LiSr2AuO4 (space group P4/mmm, no. 123), under biaxial strain of -2% in the (001) plane by DFT-PBEsol -> electron effective mass m* 0.33 m₀
sanmartinite (ZnWO4), under biaxial strain of +2% in the (010) plane by GAM -> electron effective mass m* 1.90 m₀
C10H4F2O2S (space group Pnma, no. 62), under an applied pressure of 1.5 GPa by HSE06+D3 -> electron effective mass m* 2.24 m₀
MgHg7O8 (space group Cm, no. 8) by DFT-PBEsol -> electron effective mass m* 0.59 m₀
Rh4Sb4SeS3 (space group R3, no. 146) by DFT-HSE06 -> electron effective mass m* 1.61 m₀
Hf3Br2Cl4 (space group P3m1, no. 156), under biaxial strain of -1.5% in the (0001) plane by HSE06+D3 -> electron effective mass m* 0.54 m₀
In3GaAl3N7 (space group R3m, no. 160) by DFT-r2SCAN -> electron effective mass m* 0.17 m₀
Rb2GeClBr5 (space group I4mm, no. 107), under biaxial strain of +1.6% in the (001) plane by MGGAC -> electron effective mass m* 0.54 m₀
CTe2 (space group Pbcn, no. 60) by PBEsol+D3 (remark: doubtful) -> electron effective mass m* 0.83 m₀
CO2 (space group P42/mnm, no. 136), under an applied pressure of 6 GPa by optB88-vdW -> electron effective mass m* 0.90 m₀
LiLa2CuO2S2 (space group P-4m2, no. 115) by DFT (LDA) -> electron effective mass m* 0.62 m₀
Sr4TaNbN2O6 (space group Amm2, no. 38) by DFT-PBEsol (remark: doubtful) -> electron effective mass m* 0.29 m₀
LiAlSe2 (space group I-42d, no. 122) by TASK -> electron effective mass m* 0.40 m₀
Ba2SiO4 (space group P21/m, no. 11), -3.6% equibiaxial strain in (100), other strain components zero by DFT (LDA) -> electron effective mass m* 0.45 m₀
Ba3ZnAs2O (space group P4/mmm, no. 123), under an applied pressure of 2 GPa by DFT (LDA) -> electron effective mass m* 0.24 m₀
YSeS (space group Cm, no. 8) by DFT-PBEsol -> electron effective mass m* 0.37 m₀